optB86b-vdW gives an antiparallel bilayer of WSe2 in AbA AcA stacking (sites lettered from the bottom, anions in capitals) (remark: not checked against measurements; sensitive to the choice of valence shells) a total energy referenced to the AbA BaB-stacked structure of 73.21 meV per unit cell and an interlayer separation measured between the facing planes of atoms of 3.769 Å.

DFT-LDA gives a bilayer of H-WSTe (S-W-Te from the bottom) on MoSe2 midway between AbA BaB and AbA CbC stacking (sites lettered from the bottom, anions in capitals, strained to a common lattice) (remark: not checked against measurements) a total energy referenced to the AbA BaB-stacked structure of 24.19 meV per unit cell, an interlayer separation measured between the facing planes of atoms of 3.105 Å and a dipole potential step (upper vacuum relative to lower vacuum) of 1331.6 mV.